Simulation summary

Compound & Symmetry & System & Theory & Remark & γ$_{surf}$ [J m-2] \\
\hline
Co3Ga2Al2 & R-3m & (0001) surface, 6.4 Å film & r2SCAN & - & 1.55 \\
Cu$_2$MnZn$_6$ & C2/m & (100) facet, 10.5 Å thin film & PBEsol & not the ground state & 1.28 \\
PtTe5 & P2/m & (100) surface, 15.3 Å film & SevenNet-l3i5 (machine-learned potential) & - & 0.08 \\
C54 titanium digermanide & - & (110) facet, 6.5 Å thin film & r2SCAN & - & 1.26 \\
CuNiSc & Cmcm & (100) facet, 5.9 Å thin film & PET-OMat-S (machine-learned potential) & - & 1.57 \\
CFe$_2$Ge$_2$ScY & Cm & (010) facet, 5.8 Å thin film & HSE03 & doubtful: it includes the strain energy of another functional's geometry & 1.48 \\
GeO$_6$ScTa & P4$_2$nm & (100) facet, 7.0 Å thin film & r2SCAN+D3(BJ) & - & 1.43 \\
CoPTe & P2$_1$3 & (001) facet, 8.6 Å thin film & PBEsol & - & 1.01 \\
PtSnTe & Pca21 & (100) surface, 9.7 Å film & HSEsol & doubtful: it includes the strain energy of another functional's geometry & 0.93 \\
Mg$_2$O$_8$V$_3$ & C2/m & (100) facet, 14.6 Å thin film & r2SCAN & - & 1.22 \\
La4SSe5 & Immm & (100) surface, 8.6 Å film & HSE06 & doubtful: it includes the strain energy of another functional's geometry & 0.69 \\
C$_4$HfV$_3$ & R$\bar{3}$m & (11$\bar{2}$0) facet, 6.0 Å thin film & HSE06 & doubtful: it includes the strain energy of another functional's geometry & 3.05 \\